Computed values

When Li2Cu2CrTe4 [C2/m] is calculated with PET-OMat-S (machine-learned potential) (remark: without LO-TO splitting), the highest-frequency Γ mode without LO–TO splitting is 278 cm-1.
When YCuF6 [R-3] is calculated with DFT-PBEsol, the magnetization M is 0.25 Bohr magnetons per atom.